crystal & symmetry & functional & V/N [Å3/atom] \\
\hline
Ca$_2$Ag$_8$ZnHg intermetallic & #187 & PET-MAD-S 1.6 (machine-learned potential) & 20.9 \\